Simulation summary

| compound | space group | system | functional | remark | result |
|---|---|---|---|---|---|
| VZnAl$_2$ | #139 | - | DFT-r2SCAN | - | bulk modulus 121 GPa |
| Ca$_3$SbN | #221 | - | derived from AMSET without the carriers' screening of phonons (r2SCAN's bands fitted to HSE06's, with spin-orbit coupling), and from the phonons' Boltzmann equation (r2SCAN) | - | peak figure of merit with holes at 600 K for the lattice scaled from 300 K 0.098 |
| Sc2SnO | Pnma | - | DFT-r2SCAN | - | bulk modulus 80 GPa |
| FeCo$_5$Al$_4$ | #123 | - | DFT-r2SCAN | - | ratio of the second-greatest to the greatest of the three principal plasma energies 1; share of sunlight that a flat surface absorbs 46 %; transmittance of daylight through a film 200 nm thick 0.00 %; plasmonic quality −ε1/ε2 at 555 nm 0.00; reflectance at 555 nm 53 %; contrast of the reflectance between polarisations at 555 nm 2 points |
| fresnoite-type Rb$_2$V$_3$O$_8$ | - | - | r2SCAN+U, with HSE06's ε∞ | - | static dielectric constant 7.4 |
| Ba$_3$Cr$_2$S$_6$ | #167 | temperature: 300, mass of: Ba, mass: 45.0 | Boltzmann equation in r2SCAN, with Ba's mass set to 45 | without scattering by spins | mean lattice thermal conductivity at 300 K by the Boltzmann equation in r2SCAN, with one element's mass changed 2.62 W/(m K); lattice thermal conductivity in its best direction at 300 K by the Boltzmann equation in r2SCAN, with one element's mass changed 3.21 W/(m K); lattice thermal conductivity in its worst direction at 300 K by the Boltzmann equation in r2SCAN, with one element's mass changed 2.33 W/(m K); ratio of the best direction's lattice thermal conductivity to the worst's at 300 K by the Boltzmann equation in r2SCAN, with one element's mass changed 1.38; mean lattice thermal conductivity with one isotope of each element at 300 K by the Boltzmann equation in r2SCAN, with one element's mass changed 2.64 W/(m K); lattice thermal conductivity along a at 300 K by the Boltzmann equation in r2SCAN, with one element's mass changed 2.33 W/(m K) |
| CuSnIrS$_4$ | #91 | temperature: 300 | r2SCAN+rVV10 | - | lattice thermal conductivity in its best direction at 300 K by the Boltzmann equation in r2SCAN 8.78 W/(m K); mean lattice thermal conductivity with one isotope of each element at 300 K by the Boltzmann equation in r2SCAN 8.27 W/(m K); share of the heat-carrying phonons' scattering that is by four-phonon collisions at 300 K by the Boltzmann equation in r2SCAN 7.4 %; free path beyond which half of the heat is carried at 300 K by the Boltzmann equation in r2SCAN 128.3 nm; lattice thermal conductivity along a at 300 K by the Boltzmann equation in r2SCAN 7.87 W/(m K); lattice thermal conductivity along b at 300 K by the Boltzmann equation in r2SCAN 7.87 W/(m K) |
| Ti$_2$Ni$_2$In | #136 | (110)-oriented surface, NM calculation | DFT-r2SCAN | - | surface energy 1.95 J/m² |